Simulation summary

| Compound | System | Method | Remark | Minimum C-Mo distance [Å] | Bader-analysis charge state of the carbon solute (negative = electrons gained) [e] | Voronoi volume of the C solute [Å^3] |
|---|---|---|---|---|---|---|
| C on an interstitial site of the asymmetric 48.9° Σ51 grain boundary (1 $\bar{4}$ 0)/($\bar{1}$0 $\bar{2}$ 7) in bcc Mo | position 10 in the MLIP stability order of 123 sites (most stable = 1), coverage of 0.81 solute atoms per nm² | DFT-r2SCAN | the solute changed the boundary's structure | 2.07 | -1.54 | 10.2 |